Compound & Symmetry & Case & Theory & Remark & Result & measured \\
\hline
TiCoAs & Pnma, #62 & - & r2SCAN meta-GGA & - & density ρ 7.57 g cm⁻³; energy above the lowest-energy combination of other phases 95 meV/atom; E_coh 4.86 eV per atom; DOS(E_F) 0.19 per eV per atom & - \\
ZrV2O6I2 & P-3m1, #164 & - & r2SCAN meta-GGA & - & ε_∞ 3.25; min. optical phonon freq. -29 cm^-1; wavenumber of the highest vibrational mode at the Brillouin zone center with TO–LO splitting 1021 cm^-1; maximum refractive index n over all polarization directions 1.94; largest principal Born effective charge of Zr 8.25 e & - \\
LiPtBi & F-43m, #216 & - & DFT (PBEsol) & - & magnetic moment per atom 0.00 Bohr magnetons per atom & - \\
U2Ru3Ga & R-3m, #166 & - & r2SCAN, from the Fermi surface & - & average plasma frequency 3.17 eV & - \\
chalcopyrite CaGeN2 & - & - & DFT-LDA & - & calculated direct band gap 2.98 eV & - \\
CaCuAs & P63/mmc & - & HSE06 hybrid DFT & - & heat of formation -0.94 eV per atom & - \\
RuP3 & Im-3 & - & r2SCAN meta-GGA & - & heat of formation -0.43 eV per atom & - \\
Nb9O21(PO4) & C2 & - & r2SCAN meta-GGA & - & heat of formation -2.86 eV per atom & - \\
α-ThNi2P2 & - & - & r2SCAN meta-GGA & - & density ρ 8.62 g cm⁻³; energy above the lowest-energy combination of other phases -56 meV/atom; E_coh 5.52 eV per atom; DOS(E_F) 0.48 per eV per atom & - \\
NaLiBe2F6 & Pbca & - & HSE06 hybrid DFT & - & calculated band gap 10.10 eV & - \\
SrLu2O(BO3)2 & Pnma, #62 & - & r2SCAN meta-GGA & without LO-TO splitting & highest phonon wavenumber at q = 0 (without LO–TO splitting) 1444 cm^-1 & - \\
Cs6OTe2 & Fm-3m & element: Cs & PET-OMAD, harmonic (on a structure that the potential relaxed and DFT didn't) & - & lowest Γ-point optical phonon frequency from a machine-learned potential (negative if imaginary) 22 cm^-1; MLIP highest zone-center phonon frequency without the non-analytical correction 236 cm^-1; lowest vibrational wavenumber among modes that double the unit cell (machine-learned force field, negative when imaginary) 22 cm^-1; most negative phonon frequency (MLIP, 0 if no imaginary modes) 0 cm^-1; highest phonon frequency from a machine-learned interatomic potential 263 cm^-1; average phonon frequency from a machine-learning interatomic potential 73 cm^-1 & - \\
tantalum disulfide & R3m, #160 & - & optB86b-vdW & - & density ρ 7.09 g cm⁻³; energy above the lowest-energy combination of other phases 10 meV/atom; DOS(E_F) 0.54 per eV per atom & TaS2 (hexagonal): density 6.86 g/cm³ (298 K) \\
KTlO & C2/m, #12 & - & r2SCAN+rVV10 & - & frequency of the lowest Γ-point optical mode 55 cm^-1; wavenumber of the highest vibrational mode at the Brillouin zone center with TO–LO splitting 455 cm^-1; lowest polar phonon frequency 121 cm^-1; static birefringence 0.89 & - \\
Sc4SnCN2 & P3m1 & - & r2SCAN meta-GGA & - & cell volume per atom 14.8 Å^3/atom & - \\
PtAu2Al6 & Immm, #71 & - & r2SCAN meta-GGA & - & magnetic moment per atom 0.00 Bohr magnetons per atom & - \\
RbTe & P-62m, #189 & - & HSE06 hybrid DFT & - & calculated direct band gap 1.74 eV & - \\
CsCo2NbSe6 & C2, #5 & - & HSE06 hybrid DFT & - & calculated band gap 0.91 eV & - \\
ScGa3O6 & Pna21, #33 & - & r2SCAN meta-GGA & - & heat of formation -2.51 eV per atom & - \\
BaGeF6 & R-3m & - & r2SCAN+rVV10 & - & calculated band gap 7.08 eV & - \\
ThIr2Al & R-3m, #166 & - & r2SCAN meta-GGA & - & energy above the lowest-energy combination of other phases 57 meV/atom; DOS(E_F) 0.49 per eV per atom & - \\
Rb4Nb3SbO12 & R-3m, #166 & - & r2SCAN, of the electrons alone, at long wavelengths & - & optical index n 2.314; birefringence 0.022 & - \\
D022 TaGa3 & - & - & r2SCAN meta-GGA & - & resistivity ρ at 300 K 26.1 μΩ-cm & - \\
Li4CrO5 & C2/c, #15 & - & r2SCAN meta-GGA & - & density ρ 2.82 g cm⁻³; energy above the lowest-energy combination of other phases 22 meV/atom; E_coh 4.47 eV per atom & - \\
Li3B2 & I41/amd, #141 & - & r2SCAN meta-GGA & - & heat of formation 0.04 eV per atom & - \\
CsI2Br & Pnma & - & HSE06 hybrid DFT & - & calculated direct band gap 2.87 eV & - \\
TbSc4S5 & I4/m, #87 & - & DFT (PBEsol) & - & cell volume per atom 17.8 Å^3/atom & - \\
antiperovskite Ca3PN & Pnma, #62 & - & HSE06 hybrid DFT & - & heat of formation -1.10 eV per atom & - \\
Ti7Ru4Cu4 & I4/mmm, #139 & - & PBE, from the Fermi surface & - & average plasma frequency 2.89 eV & - \\
tin & Fm-3m, #225 & - & r2SCAN+rVV10 & - & heat of formation 0.19 eV per atom & Sn (grey, Fd-3m): formation enthalpy -2.1 kJ/mol (298 K) \\
Pd3Po2 & R32 & - & r2SCAN meta-GGA & - & solar absorptance α_s (flat surface) 40 %; localized surface plasmon resonance quality factor −ε_1/ε_2 at 633 nm 0.40; reflectivity at 633 nm 62 %; visible light transmittance of a film 10 nm thick 32 % & - \\
PaNi & Cmcm, #63 & - & PBEsol, harmonic & - & lowest Γ-point optical phonon frequency (PBEsol, negative if imaginary) 80 cm^-1; highest Γ-point phonon frequency without LO-TO splitting (PBEsol) 237 cm^-1; lowest phonon frequency at cell-doubling q-points (PBEsol, negative if imaginary) 29 cm^-1; PBEsol frequency of the most unstable phonon mode (negative, or 0 if no mode is unstable) 0 cm^-1; ω_max (PBEsol phonons) 246 cm^-1; PBEsol mean phonon frequency ⟨ω⟩ 125 cm^-1 & - \\